Relaxed structures from a DFT study of Mg at the coherent interface of Rh(111) with Ru(0001)

They can include metastable forms and reference structures, such as a clean host or a free molecule. Learned potentials proposed many of the starting structures, and made any amorphous part.

A slab (MgRh84Ru48), relaxed in r2SCAN with the first 24 atoms held:
133
Lattice="8.0618 4.6545 0 -8.0618 4.6545 0 0 0 34.64" pbc="T T F"
Ru -0.002 0.003 12.831
Ru -4.033 2.33 12.831
Ru -1.346 2.33 12.831
Ru 1.341 2.33 12.831
Ru 4.029 2.33 12.831
Ru -5.377 4.657 12.831
Ru -2.689 4.657 12.831
Ru -0.002 4.657 12.831
Ru 2.685 4.657 12.831
Ru 5.372 4.657 12.831
Ru -1.346 6.984 12.831
Ru 1.341 6.984 12.831
Rh -2.69 1.555 14.995
Rh -0.002 1.554 14.995
Rh 2.685 1.555 14.995
Rh -6.721 3.882 14.995
Rh -4.033 3.881 14.995
Rh -1.346 3.881 14.995
Rh 1.341 3.881 14.995
Rh 4.029 3.881 14.995
Rh 6.716 3.882 14.995
Rh -2.689 6.209 14.995
Rh -0.002 6.209 14.995
Rh 2.685 6.209 14.995
Ru -2.688 1.555 6.505
Ru -0.001 1.555 6.505
Ru 2.686 1.555 6.505
Ru -6.719 3.882 6.505
Ru -4.032 3.882 6.505
Ru -1.345 3.882 6.505
Ru 1.342 3.882 6.505
Ru 4.03 3.882 6.505
Ru 6.717 3.882 6.505
Ru -2.688 6.21 6.505
Ru -0.001 6.21 6.505
Ru 2.686 6.21 6.505
Ru -0.002 0.003 8.566
Ru -4.033 2.33 8.566
Ru -1.345 2.33 8.566
Ru 1.342 2.33 8.566
Ru 4.029 2.33 8.566
Ru -5.376 4.658 8.566
Ru -2.689 4.658 8.566
Ru -0.002 4.658 8.566
Ru 2.685 4.658 8.566
Ru 5.373 4.657 8.566
Ru -1.345 6.985 8.566
Ru 1.342 6.985 8.566
Ru -2.69 1.554 10.712
Ru -0.003 1.554 10.712
Ru 2.684 1.554 10.712
Ru -6.721 3.881 10.712
Ru -4.034 3.881 10.712
Ru -1.347 3.881 10.712
Ru 1.341 3.881 10.712
Ru 4.028 3.881 10.712
Ru 6.715 3.881 10.712
Ru -2.69 6.208 10.712
Ru -0.003 6.208 10.712
Ru 2.684 6.208 10.712
Rh -1.347 0.777 17.223
Rh 1.339 0.777 17.223
Rh -5.378 3.105 17.225
Rh -2.691 3.104 17.225
Rh -0.004 3.105 17.225
Rh 2.683 3.105 17.225
Rh 5.37 3.104 17.225
Rh -4.035 5.431 17.225
Rh -1.348 5.432 17.225
Rh 1.34 5.432 17.225
Rh 4.027 5.431 17.225
Rh -0.004 7.76 17.223
Rh -1.35 2.328 19.419
Rh 1.338 2.328 19.419
Rh 4.025 2.328 19.418
Rh -5.38 4.655 19.419
Rh -2.693 4.655 19.417
Rh -0.006 4.655 19.418
Rh 2.681 4.655 19.417
Rh 5.368 4.655 19.419
Rh 8.056 4.655 19.419
Rh -1.35 6.982 19.419
Rh 1.338 6.982 19.419
Rh 4.025 6.982 19.418
Rh -0.008 1.55 21.611
Rh 2.677 1.549 21.612
Rh -4.038 3.877 21.614
Rh -1.351 3.878 21.614
Rh 1.335 3.878 21.614
Rh 4.023 3.877 21.614
Rh 6.711 3.878 21.611
Rh -2.696 6.205 21.614
Rh -0.008 6.208 21.612
Rh 2.68 6.205 21.614
Rh 5.369 6.204 21.612
Rh 1.335 8.533 21.611
Rh 1.335 0.774 23.818
Rh -2.703 3.103 23.813
Rh -0.01 3.098 23.819
Rh 2.681 3.103 23.813
Rh 5.366 3.101 23.819
Rh -4.037 5.43 23.813
Rh -1.354 5.422 23.813
Rh 1.333 5.422 23.813
Rh 4.016 5.431 23.813
Rh 6.706 5.428 23.818
Rh -0.01 7.753 23.818
Rh 2.675 7.756 23.819
Rh -1.356 2.322 25.993
Rh 1.335 2.321 25.994
Rh 4.017 2.322 26.003
Rh -5.386 4.654 25.994
Rh -2.698 4.651 26.003
Rh -0.011 4.655 26.003
Rh 2.677 4.651 26.003
Rh 5.365 4.654 25.993
Rh 8.051 4.651 26.017
Rh -1.351 6.978 25.993
Rh 1.33 6.978 25.994
Rh 4.023 6.977 26.003
Rh 2.674 1.547 28.159
Rh -0.014 1.605 28.162
Rh 6.652 3.844 28.161
Rh -4.039 3.879 28.154
Rh -1.365 3.875 28.154
Rh 1.337 3.876 28.154
Rh 4.011 3.878 28.155
Rh -2.7 6.193 28.155
Rh -0.014 6.2 28.158
Rh 2.671 6.193 28.155
Rh 5.36 6.2 28.158
Rh 1.38 8.499 28.163
Mg 8.046 4.648 30.168

A slab (MgRh84Ru48), relaxed in r2SCAN with the first 24 atoms held:
133
Lattice="8.0618 4.6545 0 -8.0618 4.6545 0 0 0 34.64" pbc="T T F"
Ru -0.002 0.003 12.831
Ru -4.033 2.33 12.831
Ru -1.346 2.33 12.831
Ru 1.341 2.33 12.831
Ru 4.029 2.33 12.831
Ru -5.377 4.657 12.831
Ru -2.689 4.657 12.831
Ru -0.002 4.657 12.831
Ru 2.685 4.657 12.831
Ru 5.372 4.657 12.831
Ru -1.346 6.984 12.831
Ru 1.341 6.984 12.831
Rh -2.69 1.555 14.995
Rh -0.002 1.554 14.995
Rh 2.685 1.555 14.995
Rh -6.721 3.882 14.995
Rh -4.033 3.881 14.995
Rh -1.346 3.881 14.995
Rh 1.341 3.881 14.995
Rh 4.029 3.881 14.995
Rh 6.716 3.882 14.995
Rh -2.689 6.209 14.995
Rh -0.002 6.209 14.995
Rh 2.685 6.209 14.995
Ru -2.688 1.555 6.505
Ru 0 1.555 6.505
Ru 2.687 1.555 6.505
Ru -6.719 3.882 6.505
Ru -4.031 3.882 6.505
Ru -1.344 3.882 6.505
Ru 1.343 3.882 6.505
Ru 4.03 3.882 6.505
Ru 6.718 3.882 6.505
Ru -2.688 6.209 6.505
Ru 0 6.209 6.505
Ru 2.687 6.209 6.505
Ru -0.001 0.003 8.566
Ru -4.032 2.33 8.566
Ru -1.345 2.33 8.566
Ru 1.342 2.33 8.566
Ru 4.03 2.33 8.566
Ru -5.376 4.657 8.566
Ru -2.688 4.657 8.566
Ru -0.001 4.658 8.566
Ru 2.686 4.657 8.566
Ru 5.373 4.657 8.566
Ru -1.345 6.985 8.566
Ru 1.342 6.985 8.566
Ru -2.69 1.554 10.712
Ru -0.003 1.554 10.712
Ru 2.684 1.554 10.712
Ru -6.721 3.881 10.712
Ru -4.034 3.881 10.712
Ru -1.347 3.881 10.712
Ru 1.341 3.881 10.712
Ru 4.028 3.881 10.712
Ru 6.715 3.881 10.712
Ru -2.69 6.208 10.712
Ru -0.003 6.208 10.711
Ru 2.684 6.208 10.712
Rh 1.34 0.776 17.221
Rh -2.69 3.103 17.225
Rh -0.003 3.103 17.224
Rh 2.683 3.103 17.224
Rh 5.37 3.103 17.225
Rh -4.035 5.43 17.224
Rh -1.347 5.431 17.225
Rh 1.34 5.431 17.225
Rh 4.027 5.431 17.225
Rh 6.715 5.43 17.224
Rh -0.004 7.758 17.224
Rh 2.684 7.758 17.224
Rh -1.35 2.326 19.418
Rh 1.338 2.325 19.418
Rh 4.026 2.325 19.418
Rh -5.38 4.652 19.418
Rh -2.693 4.653 19.418
Rh -0.006 4.653 19.418
Rh 2.682 4.653 19.418
Rh 5.369 4.653 19.418
Rh 8.056 4.653 19.418
Rh -1.349 6.98 19.418
Rh 1.338 6.979 19.418
Rh 4.025 6.98 19.418
Rh -0.006 1.547 21.61
Rh 2.679 1.547 21.61
Rh -4.037 3.875 21.612
Rh -1.35 3.874 21.613
Rh 1.337 3.876 21.612
Rh 4.023 3.875 21.613
Rh 6.71 3.874 21.612
Rh -2.695 6.201 21.613
Rh -0.008 6.203 21.613
Rh 2.68 6.203 21.613
Rh 5.368 6.201 21.613
Rh 1.336 8.531 21.61
Rh 1.334 0.77 23.824
Rh -2.704 3.101 23.812
Rh -0.012 3.098 23.814
Rh 2.68 3.098 23.814
Rh 5.371 3.101 23.812
Rh -4.039 5.426 23.814
Rh -1.353 5.424 23.818
Rh 1.334 5.416 23.812
Rh 4.021 5.424 23.818
Rh 6.707 5.426 23.814
Rh -0.009 7.749 23.814
Rh 2.677 7.749 23.814
Rh -1.359 2.324 25.982
Rh 1.334 2.318 26.001
Rh -5.386 4.649 26.001
Rh -2.701 4.647 26.004
Rh -0.006 4.645 26.004
Rh 2.675 4.645 26.004
Rh 5.369 4.646 26.004
Rh 8.055 4.649 26.001
Rh -4.035 6.978 25.983
Rh -1.353 6.979 26.004
Rh 1.334 6.969 25.982
Rh 4.021 6.979 26.004
Rh -1.362 3.874 28.149
Rh 4.023 3.874 28.15
Rh -2.694 6.199 28.15
Rh -0.014 6.191 28.149
Rh 2.675 6.191 28.149
Rh 5.356 6.199 28.149
Rh -0.051 1.565 28.16
Rh -4.048 3.872 28.166
Rh 1.33 3.865 28.166
Rh -5.349 6.22 28.16
Rh -1.353 8.527 28.167
Rh 1.331 8.48 28.16
Mg -6.731 5.42 30.189
